First-principles data

When a polar o-phase (Pca21) Hf0.5Zr0.5O2 (001) film with 6 layers of metal ions and vacuum on both sides (polar axis ∥ c, alternating Hf/Zr planes, 2 NH3 added per face per 26 Å², +/− faces from as-cut P) is calculated with HSE06 on r²SCAN+rVV10 geometries (remark: not checked against measurements; the film left that phase as it relaxed, and what it became depends on the search; sensitive to the arrangement of H; the k-mesh can miss a band edge), the ionization energy (IE) of the surface toward which the polarization points is 5.00 eV and the ionization potential (IP) of the negative polar face is 5.01 eV.